DFT results

1. am-InGaZnO4, O atom (of a hydroxyl; neighbours Ga at 1.87 Å (which has 4 O), In at 2.21 Å (6 O); H at 0.991 Å; 0.99 Å from the defect) at interstitial H (charge +1; as a hydroxyl; nearest metals Ga at 2.4 Å, Ga at 2.5 Å, In at 2.5 Å, In at 2.6 Å and Zn at 3.3 Å): r²SCAN ΔSCF (remark: a learned potential made the glass; without the cell's charged background, about 0.2 eV higher per unit of positive charge) O 1s core-level binding energy shift relative to the O average in the defect-free film 1.45 eV
2. α-cristobalite SiO2(101) with 4.9 single silanols per nm², O atom (in C5H13OSi; bonded to C and Si; accepting 2 H bonds from O) of the adsorbed product of the step O-SiMe2(NMe2)* + iPrOH → O-SiMe2(OiPr)* + HNMe2 (earlier: SiMe2(NMe2)2 binds at O-H and loses NMe2 as HNMe2), coverage 0.61 per nm²: HSE06 ΔSCF on r²SCAN+rVV10 geometries (remark: not checked against measurements; the product may have lower forms) core-level O 1s binding-energy shift (relative to O bonded to H and C in gaseous iPrOH) -0.42 eV
3. pristine Mo(110), O atom (bonded to C, and to Mo of the surface; accepting an H bond from O) of intact adsorbed acetylacetone (enol), adsorption density 0.89 nm⁻²: r²SCAN ΔSCF on r²SCAN+rVV10 geometries (remark: not checked against measurements) core-level O 1s binding-energy shift (relative to O bonded to C in gaseous Hacac, after adding the adsorbate-free surface's work function) -1.41 eV, initial-state part of the O 1s shift (relative to O bonded to C in gaseous Hacac, after adding the adsorbate-free surface's work function) 1.56 eV, final-state (screening) part of the O 1s shift (relative to O bonded to C in gaseous Hacac, after adding the adsorbate-free surface's work function) -2.97 eV
4. amorphous multicomponent oxide with In, Ga and Zn cations in a mole ratio of 1:1:2, O atom (of a hydroxyl; neighbours Ga at 1.85 Å (which has 4 O), In at 2.36 Å (4 O), In at 2.44 Å (5 O); H at 0.984 Å; 0.98 Å from the defect) at interstitial H (charge -1; as a hydroxyl; nearest metals Ga at 2.4 Å, In at 2.7 Å, In at 2.8 Å, Zn at 3.0 Å and In at 3.0 Å): HSE06 ΔSCF on r²SCAN geometries (remark: a learned potential made the glass; it may ionize in a larger cell; metals trap two of the electrons, and in HSE06 such forms are almost never as stable as charge +1; includes a lasting rearrangement of the glass; without the cell's charged background, about 0.2 eV higher per unit of positive charge) O 1s core-level binding energy shift relative to the O average in the defect-free film 0.91 eV
5. SiO2 on (001) silicon (model 3), O atom (bonded to 2 Si at 1.60 Å with an angle of 162°; 3.2 Å from the defect's centre; 2.2 Å into the amorphous SiO2 from the interface) at a Si dangling bond (backed by three Si) with added F (charge 0; 0.1 Å into the Si from the interface) in a stack: r²SCAN ΔSCF on HSE06 geometries (remark: atoms' shifts narrowly missed their lab check; one small model of the interface) O 1s chemical shift from the average binding energy in the bulk-like region of the amorphous SiO2 in the absence of the defect -0.18 eV
6. Al2SiO5/GaN(0001) interface, O atom (bonded to 2 Si at 1.62 to 1.64 Å with an angle of 145°; 1.1 Å into the amorphous Al2SiO5 from the interface at the N face (000-1) of GaN) in a stack: PBEsol ΔSCF on HSE06 geometries (remark: atoms' shifts narrowly missed their lab check; one small model of the interface) core-level shift (CLS) of O 1s from its mean binding energy at interior sites of the amorphous Al2SiO5 0.00 eV, initial-state contribution to the O 1s core-level shift relative to the mean line inside the amorphous Al2SiO5 0.17 eV, final-state screening component of the O 1s XPS shift from the mean line in the bulk-like region of the amorphous Al2SiO5 -0.17 eV
7. hydroxylated MgO(111), with 13.1 bridging OH per nm², O atom (in HMgO; bonded to H and Mg) of the adsorbed product of the step O-Mg(C5H5)* + H2O → O-Mg(OH)* + CpH (earlier: MgCp2 binds at O-H and loses Cp as CpH), coverage 1.09 per nm²: HSE06 ΔSCF on r²SCAN+rVV10 geometries (remark: not checked against measurements; the product may have lower forms) E_B(O 1s) − E_B(O 1s of O bonded to 2 H in gas-phase H2O) -6.37 eV
8. hydroxylated hexagonal La2O3(0001) (10.0 OH/nm²), surface O atom (bonded to H and 2 La, and to Hf of the adsorbate; donating an H bond to O; 0.1 Å above the adsorbate-free surface's top heavy atom; one of 2 alike) beside the adsorbed product of the step O-H* + HfCl4 → O-HfCl3* + HCl, adsorption density 0.83 nm⁻²: r²SCAN ΔSCF on r²SCAN+rVV10 geometries (remark: its lab check passed, but had no case like this; one of several forms of this termination; the surface is metastable, as it has a lower form; the substrate's O line converged slowly; the product may have lower forms; a little less sure, as it converged slowly) O 1s chemical shift referenced to the substrate's own O 1s line 2.68 eV, final-state term of ΔE_B(O 1s) relative to the substrate peak 1.21 eV